compound & space group & functional & remark & energy of mixing from LaCr2Si2C and LaCr2Ge2C in the P4/mmm structure [meV/atom] \\
\hline
ordered LaCr$_2$Si$_{0.5}$Ge$_{1.5}$C & I4mm & DFT (PBEsol) & doubtful: the cell and its end members may not have kept one structure & 0.032 \\